[OFR2] Ga2PN (P4/mmm), +1.2% biaxial strain in the (001) plane: computed band gap Eg = 0.00 eV
[r2SCAN+rVV10+SOC] PbHg₂ZnTe₄ (Pmm2, orthorhombic) (remark: doubtful: the gap is so narrow that the bands may be inverted): conduction-band effective mass = 0.17 m_0